crystal & symmetry & system & functional & largest host-atom relaxation distance [Å] \\
\hline
rhombohedral NaMoCl$_6$ & R$\bar{3}$ & point defect $\mathrm{Cl_{i}}^{×}$, 32-atom cell & r2SCAN & 2.381 \\
orthorhombic Ca$_2$IrO$_4$ & Cmmm & point defect $\mathrm{V_{O}}^{×}$ (5-fold site), 28-atom cell & r2SCAN & 0.253 \\
tetragonal PdO & P42/mmc & neutral H interstitial, 32-atom cell & r2SCAN & 0.097 \\
trigonal La$_3$CuAl$_3$Si$_2$ & P31m & point defect $\mathrm{Cu_{i}}^{×}$, 27-atom cell & r2SCAN & 0.531 \\
triclinic MnGa$_2$S$_2$Se$_2$ & P1 & point defect $\mathrm{S_{i}}^{×}$, 35-atom cell & HSE06 & 1.343 \\
tetragonal YAu$_2$Ga$_2$ & I4/mmm & point defect $\mathrm{Au_{i}}^{×}$, 25-atom cell & r2SCAN & 0.790 \\
triclinic MgAu$_8$Ga$_2$ & P$\bar{1}$ & point defect $\mathrm{Ga_{i}}^{×}$, 33-atom cell & r2SCAN & 1.079 \\
monoclinic Ag$_2$SnSe$_3$ & Cm & point defect $\mathrm{Se_{i}}^{×}$, 36-atom cell & r2SCAN & 1.203 \\
SrPtPoO6 & P312 & neutral Po interstitial, 27-atom cell & r2SCAN & 0.652 \\
monoclinic TaSn$_3$SSe$_7$ & Pm & point defect $\mathrm{O_{i}}^{×}$, 24-atom cell & r2SCAN+D3(BJ) & 0.619 \\
monoclinic BaAg$_{12}$ & C2/m & point defect $\mathrm{Ag_{i}}^{×}$, 26-atom cell & r2SCAN & 1.613 \\
hexagonal Zr$_4$C$_3$Si & P6$_3$/mmc & point defect $\mathrm{C_{i}}^{×}$, 64-atom cell & r2SCAN & 0.052 \\
monoclinic In$_4$N$_3$P & Pm & point defect $\mathrm{P_{i}}^{×}$, 32-atom cell & r2SCAN & 1.424 \\
tetragonal TaP & I4$_1$md & point defect $\mathrm{C_{i}}^{×}$, 36-atom cell & r2SCAN & 0.325 \\
monoclinic La$_3$InO$_3$ & C2/m & point defect $\mathrm{V_{In}}^{×}$, 28-atom cell & r2SCAN & 0.225 \\
CsRbTeSe & P3m1 & neutral Te interstitial, 36-atom cell & PBEsol & 2.541 \\
monoclinic BaHBr$_2$ & P2/m & point defect $\mathrm{O_{i}}^{×}$, 32-atom cell & HSE06 & 0.550 \\
hexagonal SrPt$_4$B & P6/mmm & point defect $\mathrm{V_{Pt}}^{×}$ (13-fold site), 36-atom cell & r2SCAN & 0.175 \\
rhombohedral La$_2$BiFeO$_6$ & R3 & point defect $\mathrm{Cu_{i}}^{×}$, 30-atom cell & HSE06 & 0.435 \\
monoclinic ordered Ba$_{0.5}$Sr$_{1.5}$Zn & C2/m & point defect $\mathrm{H_{i}}^{×}$, 36-atom cell & r2SCAN & 0.214 \\
tetragonal CsRu$_2$As$_2$ & I4/mmm & point defect $\mathrm{Ru_{i}}^{×}$, 25-atom cell & r2SCAN & 0.606 \\
trigonal CoCu$_2$Al$_3$ & P3m1 & point defect $\mathrm{C_{i}}^{×}$, 54-atom cell & r2SCAN & 0.159 \\
orthorhombic Ta$_2$NbMoB$_4$ & Amm2 & point defect $\mathrm{He_{i}}^{×}$, 24-atom cell & r2SCAN & 0.125 \\
trigonal CaPdSeO$_6$ & P312 & point defect $\mathrm{H_{i}}^{×}$, 27-atom cell & HSE06 & 0.304 \\
orthorhombic Ga$_2$BN$_3$ & Imm2 & point defect $\mathrm{V_{N}}^{×}$ (next to 1 B), 30-atom cell & r2SCAN & 0.448 \\
SrHfP2O8 & C2/m & neutral O interstitial, 36-atom cell & HSE06 & 0.361 \\
monoclinic HfMoSb$_4$ & Cm & point defect $\mathrm{Sb_{i}}^{×}$, 48-atom cell & r2SCAN & 2.579 \\
monoclinic ordered Mg$_{0.25}$Cd$_{0.5}$Hg$_{0.25}$Te & Pm & point defect $\mathrm{Mg_{i}}^{×}$, 32-atom cell & HSE06 & 2.735 \\
rhombohedral SrRuO$_3$ & R$\bar{3}$c & point defect $\mathrm{V_{O}}^{×}$, 30-atom cell & r2SCAN & 0.222 \\
rhombohedral SrRhF$_6$ & R$\bar{3}$m & point defect $\mathrm{H_{i}}^{×}$, 24-atom cell & r2SCAN & 0.438 \\
monoclinic Cs$_2$U$_2$O$_7$ & C2/m & point defect $\mathrm{O_{i}}^{×}$, 33-atom cell & PBEsol & 0.561 \\
hexagonal Y$_8$Ru & P$\bar{6}$2m & point defect $\mathrm{Ru_{i}}^{×}$, 27-atom cell & r2SCAN & 0.535 \\